Simulation summary

## Rh2InAs [P21/c]
phonons alone in r2SCAN, at 300 K results
conduction-electron mean free path at 300 K calculated with r2SCAN plus any correction for spin-orbit interaction: 6.1 nm
r2SCAN electron-phonon resistivity at 300 K, SOC-corrected where applicable: 35.85 μΩ cm

## CaAu2 [Imma]
the Boltzmann equation for a metal (on r2SCAN's electron-phonon coupling, with PBEsol's spin-orbit correction) results
conduction-electron mean free path at 300 K calculated with r2SCAN plus any correction for spin-orbit interaction: 12.0 nm
r2SCAN electron-phonon resistivity at 300 K, SOC-corrected where applicable: 13.86 μΩ cm
electrical resistivity of a square nanowire 8 nm wide at 300 K (r2SCAN, with any SOC correction): 22.3 μΩ cm
electron transport relaxation time τtr at 300 K (Drude model, r2SCAN, incl. any SOC correction): 13.2 fs
ρ_max/ρ_min over crystal directions: 1.90
smallest principal value of the phonon-limited resistivity tensor at 300 K: 10.61 μΩ cm

## orthorhombic YPtIn4 [Cmcm]
the Boltzmann equation for a metal (on r2SCAN's electron-phonon coupling, with PBEsol's spin-orbit correction) results
conduction-electron mean free path at 300 K calculated with r2SCAN plus any correction for spin-orbit interaction: 10.3 nm
r2SCAN electron-phonon resistivity at 300 K, SOC-corrected where applicable: 25.81 μΩ cm
electrical resistivity of a square nanowire 8 nm wide at 300 K (r2SCAN, with any SOC correction): 32.1 μΩ cm
electron transport relaxation time τtr at 300 K (Drude model, r2SCAN, incl. any SOC correction): 12.4 fs
ρ_max/ρ_min over crystal directions: 2.65
smallest principal value of the phonon-limited resistivity tensor at 300 K: 16.42 μΩ cm

## monoclinic Zr4N3 [C2/m]
phonons alone in r2SCAN, at 300 K results
conduction-electron mean free path at 300 K calculated with r2SCAN plus any correction for spin-orbit interaction: 5.6 nm
ρph(300 K): 29.99 μΩ cm